formula & symmetry & functional & lowest q = 0 optical phonon frequency ν$_{opt}$ (minus sign if imaginary) [cm⁻¹] \\
\hline
CdRb$_2$Br$_4$ & I4/mmm & DFT-PBEsol & 16.93 \\